DFT results

Bi₃Pt₂Sn (space group Pm) | r²SCAN+rVV10, for the best-conducting or the mean polarisation (remark: above a zero of ε1 at 0.90 eV that is too damped to count) | lowest plasmon energy for the most conductive or the average polarisation 15.63 eV
Cu₁₅Si₄ (space group I4̄3d) | r²SCAN, for the best-conducting or the mean polarisation | lowest plasmon energy for the most conductive or the average polarisation 18.75 eV
Ba₂CoCu₂O₇Y (space group Pmmm) | r²SCAN, for the best-conducting or the mean polarisation | lowest plasmon energy for the most conductive or the average polarisation 2.22 eV
Sc6Ni16Ge7 (space group Fm-3m) | r²SCAN+rVV10, for the best-conducting or the mean polarisation (remark: above a zero of ε1 at 2.96 eV that is too damped to count) | lowest plasmon energy for the most conductive or the average polarisation 17.12 eV
Ge₂Pt (space group Pnnm) | r²SCAN, for the best-conducting or the mean polarisation (remark: above a zero of ε1 at 1.60 eV that is too damped to count) | lowest plasmon energy for the most conductive or the average polarisation 17.20 eV
LiSr3Tl (space group Cmcm), wavelength: 555, thickness: 200 | PBEsol, for the best-conducting or the mean polarisation | lowest plasmon energy for the most conductive or the average polarisation 6.09 eV
Hf₃N₄Sr (space group P6₃/mmc), wavelength: 633, thickness: 10 | PBEsol, for the best-conducting or the mean polarisation | lowest plasmon energy for the most conductive or the average polarisation 2.21 eV
theta-Ni₂Si | r²SCAN, for the best-conducting or the mean polarisation (remark: above a zero of ε1 at 2.80 eV that is too damped to count) | lowest plasmon energy for the most conductive or the average polarisation 19.81 eV
Ru₃W (space group P6₃/mmc) | r²SCAN, for the best-conducting or the mean polarisation (remark: above a zero of ε1 at 1.64 eV that is too damped to count) | lowest plasmon energy for the most conductive or the average polarisation 11.23 eV
GaTe₃Y₄ (space group P2/c) | r²SCAN+rVV10, for the best-conducting or the mean polarisation (remark: above a zero of ε1 at 0.72 eV that is too damped to count) | lowest plasmon energy for the most conductive or the average polarisation 15.52 eV
AsZr₃ (space group P4₂/n) | r²SCAN, for the best-conducting or the mean polarisation (remark: above a zero of ε1 at 1.30 eV that is too damped to count) | lowest plasmon energy for the most conductive or the average polarisation 17.91 eV
Ni₃SeTe (space group P2₁/m) | r²SCAN+rVV10, for the best-conducting or the mean polarisation (remark: above a zero of ε1 at 2.91 eV that is too damped to count) | lowest plasmon energy for the most conductive or the average polarisation 18.58 eV